formula  symmetry  case  functional  remark  trap level Et − Ev (+1/0) [eV]  trap depth Ec − Et (+1/0) [eV]
BaZnPF  P4/nmm  Al on Zn's site  HSE06  further charges may be stable  1.21  0.01